At the r2SCAN level, rock-salt InAs in Fm-3m (+1% biaxial strain in the (001) plane) shows a density of 6.753 g/cm³, a mean distance to the nearest neighbour of 2.832 Å, a shortest distance from As to its first shell of neighbours of 2.832 Å, a longest distance from As to its first shell of neighbours of 2.870 Å and a strain normal to the (001) plane of -0.334 %. Measurements on unstrained InAs (cubic, F-43m) find a density of 5.667 g/cm³ (300 K).
At the r2SCAN+D3(BJ) level, ZrSnS4 in P-3m1, No. 164 ((2,2) superlattice) shows a density of 4.104 g/cm³, a mean distance to the nearest neighbour of 2.566 Å, a lattice constant a of 3.665 Å, a lattice constant c of 23.53 Å, a mean distance from Sn to its 6 nearest neighbours of 2.570 Å and a mean distance from Zr to its 6 nearest neighbours of 2.561 Å.
At the r2SCAN level, SrLaRu2Ge2 in P4mm, No. 99 shows a density of 6.979 g/cm³, a mean distance to the nearest neighbour of 2.706 Å, a lattice constant a of 4.358 Å, a lattice constant c of 7.192 Å and a mean distance from the La site to its 9 nearest neighbours of 3.141 Å.
At the r2SCAN level, Fr2KH3 in I4/mmm, No. 139 shows a density of 4.405 g/cm³, a mean distance to the nearest neighbour of 2.952 Å, a lattice constant a of 4.447 Å, a lattice constant c of 18.61 Å and a mean distance from the K site to its 6 nearest neighbours of 3.031 Å.